Calculated properties

Formula; Method; Result
Ga-for-Si substitution in layer 1 of a-Ti0.33Si0.67/Si interface sample 4 (site 3, NN: 1 Ti + 3 Si); HSE06 + SOC; "segregation energy relative to the bulk -1.20 eV; electron Schottky barrier shift Δφ_Bn 0.140 eV"
B for Si in the film (site 13, with 6 Ti and 1 Si as neighbours) at a contact of amorphous Ti0.50Si0.50 on Si, sample 8; PET-MAD (a learned potential, unrelaxed); segregation energy relative to the bulk -0.546 eV
Sb-for-Si substitution in layer 1 of a-Ti0.50Si0.50/Si interface sample 15 (site 1, NN: 2 Ti + 3 Si); PET-MAD (a learned potential, unrelaxed); segregation energy relative to the bulk -0.186 eV
B_Si defect coordinated to 1 Ge and 3 Si at site 1 in plane 5 of Si0.5Ge0.5/a-Ti0.33(Si,Ge)0.67 junction sample 4; HSE06 + SOC; "segregation energy relative to the bulk -0.519 eV; electron Schottky barrier shift Δφ_Bn 1.01 eV"